{"compound": "MnNi2 intermetallic", "space_group": "P4/mmm, no. 123", "method": "DFT (r2SCAN)", "D_calc [g/cm^3]": 8.38, "decomposition energy (negative if stable) [meV per atom]": 21, "atomization energy per atom [eV atom⁻¹]": 4.39, "DOS at EF [per eV per atom]": 0.47}
{"compound": "AlTaO4", "space_group": "Cmmm", "method": "G0W0@r2SCAN (with r2SCAN's spin-orbit coupling added)", "calculated lowest direct energy gap at the G0W0 level including spin–orbit interaction [eV]": 4.09, "calculated energy difference between the lowest direct and fundamental quasiparticle gaps (G₀W₀ including spin–orbit coupling) [eV]": 0.00}
{"compound": "BaPtAuSn2 intermetallic", "space_group": "P4/nmm, no. 129", "method": "DFT (r2SCAN)", "ΔEf [eV atom⁻¹]": -0.78}
{"compound": "dehydroxylated pyrophyllite (Al2Si4O11)", "space_group": "P-1", "method": "r2SCAN+rVV10", "calculated smallest valence-to-conduction band separation at the same k-point [eV]": 4.84}